formula & symmetry & case & method & remark & result \\
\hline
Mo6 Ni7 & R$\bar{3}$m & +3% uniaxial strain along [1-100] & EAM (force field) & - & total energy per atom referenced to zero strain 8.540 meV atom⁻¹; uniaxial stress (tension positive) 6.814 GPa \\
Ba2 La1 O6 Ru1 & R$\bar{3}$ & +3% uniaxial strain along [0001], other dimensions held & DFT-HSE06 & doubtful: two programs disagree under PBEsol & total energy per atom referenced to zero strain 6.373 meV atom⁻¹ \\
antiperovskite Ca$_3$SnO & - & +0.75% uniaxial strain along [111] & WC & - & total energy per atom referenced to zero strain 0.487 meV atom⁻¹; uniaxial stress (tension positive) 0.952 GPa \\
Cd3 Hg2 Te6 Zn1 & Cm & -1.5% biaxial strain in the (001) plane & DFT-PBEsol & - & total energy per atom referenced to zero strain 3.540 meV atom⁻¹; average in-plane stress (σ$_{xx}$ + σ$_{yy}$)/2 (tensile > 0) -1.076 GPa \\
scheelite SrWO$_4$ & I4$_1$/a & +1.5% shear strain between [001] and [100] & PET-OMat-S (machine-learned potential) & - & total energy per atom referenced to zero strain 0.287 meV atom⁻¹; shear stress σ$_s$ 0.397 GPa \\
blue gold (AuIn$_2$) & - & +3% biaxial strain in the (110) plane, other dimensions held & PET-MAD-S 1.6 (machine-learned potential) & - & total energy per atom referenced to zero strain 16.23 meV atom⁻¹; average in-plane stress (σ$_{xx}$ + σ$_{yy}$)/2 (tensile > 0) 3.374 GPa \\
MgAl2O4 & R3m & -1.2% uniaxial strain along [11-20] & PET-OMat-S (machine-learned potential) & - & total energy per atom referenced to zero strain 1.186 meV atom⁻¹; uniaxial stress (tension positive) -3.286 GPa \\
Al2 Ir1 & Fm$\bar{3}$m & -2% uniaxial strain along [111] & CHGNet 0.3.0 (machine-learned potential) & - & total energy per atom referenced to zero strain 0.652 meV atom⁻¹; uniaxial stress (tension positive) -0.666 GPa \\
Nb6MoRu & I4/mmm & +3.6% shear strain between [110] and [001] & PET-OMAD-S (machine-learned potential) & - & total energy per atom referenced to zero strain 2.952 meV atom⁻¹; shear stress σ$_s$ 1.596 GPa \\
Ba1 H1 Sb1 & P1 & +3% biaxial strain in the (010) plane, other dimensions held & SevenNet-0 (machine-learned potential) & - & total energy per atom referenced to zero strain 9.092 meV atom⁻¹; average in-plane stress (σ$_{xx}$ + σ$_{yy}$)/2 (tensile > 0) 1.499 GPa \\
Co4 Ir1 Ta1 & F$\bar{4}$3m & -0.75% biaxial strain in the (001) plane & MACE-MPA-0 (machine-learned potential) & - & total energy per atom referenced to zero strain 1.808 meV atom⁻¹; average in-plane stress (σ$_{xx}$ + σ$_{yy}$)/2 (tensile > 0) -3.135 GPa \\
beta-HgS & - & +2.4% uniaxial strain along [110] & SevenNet-l3i5 (machine-learned potential) & - & total energy per atom referenced to zero strain 1.868 meV atom⁻¹; uniaxial stress (tension positive) 0.929 GPa \\